First-principles data

When vanadium nitride (V₃N₂) (R3̄c) is calculated with r²SCAN+DMFT at 600 K with no U on the anions, paramagnetic, from the conductivity under 0.5 eV, the plasma energy of the conductivity under 0.5 eV by DMFT is 4.03 eV.
We ran r²SCAN+DMFT at 600 K with no U on the anions and a fixed double counting, paramagnetic, from the conductivity under 0.5 eV on copper manganese telluride (CuMn₂Te₃) (Imm2) (double counting: fixed, bands: r2scan, kelvin: 600, wavelength: 5000) and found that its plasma energy of the conductivity under 0.5 eV by DMFT is 2.36 eV.
We ran r²SCAN+DMFT at 600 K with no U on the anions, paramagnetic, from the conductivity under 0.5 eV on lithium magnesium vanadium nitride (LiMgV₄N₆) (P6₃22) (double counting: following, bands: r2scan, kelvin: 600, wavelength: 5000) and found that its plasma energy of the conductivity under 0.5 eV by DMFT is 2.65 eV.
When intermetallic Re₆OsIr (P6̄m2) (double counting: fixed, kelvin: 600, wavelength: 633) is calculated with r²SCAN+DMFT at 600 K with a fixed double counting, paramagnetic, from the conductivity under 0.5 eV, the plasma energy of the conductivity under 0.5 eV by DMFT is 6.89 eV.
We ran r²SCAN+DMFT at 600 K with a fixed double counting, paramagnetic, from the conductivity under 0.5 eV on intermetallic Ti₄Fe₃Co (Im3̄m) (double counting: fixed, bands: r2scan, kelvin: 600, wavelength: 5000) and found that its plasma energy of the conductivity under 0.5 eV by DMFT is 3.98 eV.
We ran r²SCAN+DMFT at 600 K with a fixed double counting, paramagnetic, from the conductivity under 0.5 eV on cobalt aluminum germanide (Co₆AlGe) (P4/mmm) and found that its plasma energy of the conductivity under 0.5 eV by DMFT is 3.80 eV.
We ran r²SCAN+DMFT at 600 K with no U on the anions and a fixed double counting, paramagnetic, from the conductivity under 0.5 eV on lithium barium iron arsenide (Li₂Ba₃Fe₄As₆) (Fmmm) (double counting: fixed, bands: r2scan, kelvin: 600, wavelength: 5000) and found that its plasma energy of the conductivity under 0.5 eV by DMFT is 2.41 eV.
When barium cobalt germanide (BaCo₂Ge₂) (I4/mmm) (double counting: fixed, bands: r2scan, kelvin: 600, wavelength: 5000) is calculated with r²SCAN+DMFT at 600 K with a fixed double counting, paramagnetic, from the conductivity under 0.5 eV, the plasma energy of the conductivity under 0.5 eV by DMFT is 3.26 eV.
When cobalt iron sulfide (CoFe₂S₄) (Imma) (double counting: fixed, bands: r2scan, kelvin: 600, wavelength: 5000) is calculated with r²SCAN+DMFT at 600 K with no U on the anions and a fixed double counting, paramagnetic, from the conductivity under 0.5 eV, the plasma energy of the conductivity under 0.5 eV by DMFT is 3.23 eV.
When ZnNi₉Si₂AsO₁₆ (R3̄m) (double counting: following, bands: r2scan, kelvin: 600, wavelength: 5000) is calculated with r²SCAN+DMFT at 600 K with no U on the anions, paramagnetic, from the conductivity under 0.5 eV, the plasma energy of the conductivity under 0.5 eV by DMFT is 1.30 eV.
When Li2HfV6N9 (P6322) is calculated with r²SCAN+DMFT at 600 K with no U on the anions, paramagnetic, from the conductivity under 0.5 eV, the plasma energy of the conductivity under 0.5 eV by DMFT is 2.72 eV.
When iron cobalt phosphide (FeCoP₂) (Pmn2₁) (double counting: fixed, bands: pbesol, kelvin: 600, wavelength: 5000) is calculated with PBEsol+DMFT at 600 K with no U on the anions and a fixed double counting, paramagnetic, from the conductivity under 0.5 eV, the plasma energy of the conductivity under 0.5 eV by DMFT is 2.74 eV.
We ran r²SCAN+DMFT at 600 K with no U on the anions, paramagnetic, from the conductivity under 0.5 eV on magnesium titanium nitride (MgTi₂N₃) (Immm) (double counting: following, bands: r2scan, kelvin: 600, wavelength: 5000) and found that its plasma energy of the conductivity under 0.5 eV by DMFT is 4.33 eV.
When intermetallic SrLa₃Mn₄Sn₄ (P4/nmm) (double counting: fixed, bands: r2scan, kelvin: 600, wavelength: 5000) is calculated with r²SCAN+DMFT at 600 K with a fixed double counting, paramagnetic, from the conductivity under 0.5 eV, the plasma energy of the conductivity under 0.5 eV by DMFT is 2.40 eV.
We ran r²SCAN+DMFT at 600 K with no U on the anions, paramagnetic, from the conductivity under 0.5 eV on magnesium titanium nitride (Mg₂Ti₃N₅) (R3̄m) (double counting: following, bands: r2scan, kelvin: 600, wavelength: 5000) and found that its plasma energy of the conductivity under 0.5 eV by DMFT is 2.70 eV.
When bismuth ruthenium oxide (BiRu₂O₇) (I2₁2₁2₁) is calculated with r²SCAN+DMFT at 600 K with no U on the anions, paramagnetic, from the conductivity under 0.5 eV, the plasma energy of the conductivity under 0.5 eV by DMFT is 3.39 eV.
When Fe₉Ga₂Ge₃Te₈ (P6̄m2) (double counting: fixed, bands: r2scan, kelvin: 600, wavelength: 5000) is calculated with r²SCAN+DMFT at 600 K with no U on the anions and a fixed double counting, paramagnetic, from the conductivity under 0.5 eV, the plasma energy of the conductivity under 0.5 eV by DMFT is 2.49 eV.
When potassium cobalt sulfide (KCo₂S₂) (I4/mmm) (double counting: fixed, bands: r2scan, kelvin: 600, wavelength: 5000) is calculated with r²SCAN+DMFT at 600 K with no U on the anions and a fixed double counting, paramagnetic, from the conductivity under 0.5 eV, the plasma energy of the conductivity under 0.5 eV by DMFT is 2.75 eV.
We ran r²SCAN+DMFT at 600 K with no U on the anions, paramagnetic, from the conductivity under 0.5 eV on ordered Hf₁.₅Ti₂.₅N₅ (C2/m) (double counting: following, bands: r2scan, kelvin: 600, wavelength: 5000) and found that its plasma energy of the conductivity under 0.5 eV by DMFT is 2.90 eV.
We ran r²SCAN+DMFT at 600 K with no U on the anions, paramagnetic, from the conductivity under 0.5 eV on magnesium titanium nitride (Mg₃Ti₄N₇) (R3) (double counting: following, bands: r2scan, kelvin: 600, wavelength: 5000) and found that its plasma energy of the conductivity under 0.5 eV by DMFT is 2.96 eV.
We ran r²SCAN+DMFT at 600 K with no U on the anions and a fixed double counting, paramagnetic, from the conductivity under 0.5 eV on cesium cobalt zinc arsenide (Cs₅Co₉ZnAs₁₀) (I4̄) (double counting: fixed, bands: r2scan, kelvin: 600, wavelength: 5000) and found that its plasma energy of the conductivity under 0.5 eV by DMFT is 3.00 eV.
We ran r²SCAN+DMFT at 600 K with a fixed double counting, paramagnetic, from the conductivity under 0.5 eV on C1b MnAuSn (double counting: fixed, bands: r2scan, kelvin: 600, wavelength: 5000) and found that its plasma energy of the conductivity under 0.5 eV by DMFT is 3.70 eV.
We ran r²SCAN+DMFT at 600 K with no U on the anions, paramagnetic, from the conductivity under 0.5 eV on ScTi2N3 (C2/m) and found that its plasma energy of the conductivity under 0.5 eV by DMFT is 5.93 eV.
When lanthanum molybdenum oxide (LaMoO₃) (Cmcm) is calculated with r²SCAN+DMFT at 600 K with no U on the anions, paramagnetic, from the conductivity under 0.5 eV (remark: as a metal, which may be false), the plasma energy of the conductivity under 0.5 eV by DMFT is 0.78 eV.